Formula	Case	Theory	Remark	log10 of the first-order rate constant for reaction of the adsorbed species, in s⁻¹, at 250 °C
bare Cu(111) surface	reaction [C6H5S]* + Ru(tmm)(CO)3 → [C6H5S]Ru(tmm)(CO)2* + CO (Ru(tmm)(CO)3 = tricarbonyl(trimethylenemethane)ruthenium) at a full inhibitor layer of benzenethiol (bound by PhSH → C6H5S* + ½ H2; 5.4 per nm²), A = 1.48 nm², P = 10 Pa	transition-state theory on rev-vdW-DF2//r2SCAN+rVV10	not checked against measurements; from a constrained structure, not a true saddle; with estimated vibrations	-80.6
bare W(110)	reaction HfCp(OMe)3 → Hf(C5H5)(OMe)2* + OMe* (HfCp(OMe)3 = (cyclopentadienyl)trimethoxohafnium) at a full inhibitor layer of butanethiol (bound by BuSH → C4H9S* + ½ H2; 6.1 per nm²), 1.48 nm² cell, gas at 10 Pa	transition-state theory on rev-vdW-DF2//r2SCAN+rVV10	not checked against measurements; from a constrained structure, not a true saddle; the inhibitors move aside, over an unknown barrier; with estimated vibrations	-68.9